{"compound": "gas-phase dissociative electron attachment e⁻ + SnCl3(NHMe) → SnCl2(NHMe)⁻ + Cl", "method": "ωB97M-V//ωB97X-D3(BJ)", "remark": "not checked against measurements", "thermochemical threshold energy at 0 K [eV]": 0.20}